First-principles data

Ni2PdS4 (Cmmm), at 3 GPa by PBEsol+DMFT → largest lasting moment of a d shell in the paramagnet 0.249 μB, largest instantaneous moment of a d shell 1.113 μB, mass enhancement of the quasiparticles 1.466
Pd₇Cu (Fm3̄m, no. 225) by PBEsol+DMFT → largest lasting moment of a d shell in the paramagnet 0.119 μB, largest instantaneous moment of a d shell 0.708 μB, mass enhancement of the quasiparticles 1.213
MgVI₄ (R3̄m, no. 166), +3.6% uniaxial strain along [11-20], other dimensions held by PBEsol+DMFT → largest lasting moment of a d shell in the paramagnet 3.026 μB, largest instantaneous moment of a d shell 3.112 μB
CaRhAs (P6̄m2, no. 187) by PBEsol+DMFT → largest lasting moment of a d shell in the paramagnet 0.093 μB, largest instantaneous moment of a d shell 1.124 μB, mass enhancement of the quasiparticles 1.103
MgNi₂In (P4/mmm, no. 123) by PBEsol+DMFT → largest lasting moment of a d shell in the paramagnet 0.076 μB, largest instantaneous moment of a d shell 0.909 μB, mass enhancement of the quasiparticles 1.293
MoRhPt (I4mm, no. 107) by PBEsol+DMFT → largest lasting moment of a d shell in the paramagnet 0.143 μB, largest instantaneous moment of a d shell 1.773 μB, mass enhancement of the quasiparticles 1.123
VSeBr (P2₁/m, no. 11) by PBEsol+DMFT → largest lasting moment of a d shell in the paramagnet 1.981 μB, largest instantaneous moment of a d shell 2.444 μB
iron(II) pyrophosphate (C2/m, no. 12) by PBEsol+DMFT → largest lasting moment of a d shell in the paramagnet 3.868 μB, largest instantaneous moment of a d shell 3.885 μB
LaRhGe₃ (I4mm, no. 107) by PBEsol+DMFT → largest lasting moment of a d shell in the paramagnet 0.024 μB, largest instantaneous moment of a d shell 1.170 μB, mass enhancement of the quasiparticles 1.023
SrPtPdGa2 (I-4m2) by PBEsol+DMFT → largest lasting moment of a d shell in the paramagnet 0.019 μB, largest instantaneous moment of a d shell 0.701 μB, mass enhancement of the quasiparticles 1.006
MnAlSi (P4/nmm, no. 129) by PBEsol+DMFT → largest lasting moment of a d shell in the paramagnet 1.754 μB, largest instantaneous moment of a d shell 2.449 μB
TiAgCu (I4mm, no. 107) by PBEsol+DMFT → largest lasting moment of a d shell in the paramagnet 0.476 μB, largest instantaneous moment of a d shell 1.728 μB, mass enhancement of the quasiparticles 1.564